Calculated properties

HSE06 on r2SCAN geometries run on amorphous phase of InGaZnO₄ (270 K/ps quench), O atom (neighbours In at 2.09 Å (which has 3 O), In at 2.09 Å (6 O), In at 2.12 Å (6 O); 2.88 Å from the defect) at an O vacancy holding one H (charge 0; as H on metal; the missing O was bonded to 1 In, 1 Ga and 2 Zn; nearest metals Ga at 1.9 Å, Zn at 2.4 Å, Zn at 2.5 Å, In at 2.9 Å and Ga at 3.4 Å) (remark: not checked against measurements; a learned potential made the glass; this form is never the stable one in HSE06) finished: isotropic hyperfine interaction constant of the ¹⁷O nucleus = -51.3 MHz, principal ¹⁷O HFCC (smallest in magnitude) = -40.0 MHz, intermediate-magnitude principal component of the oxygen-17 hyperfine interaction = -40.5 MHz, largest-magnitude principal component of the oxygen-17 hyperfine interaction = -73.3 MHz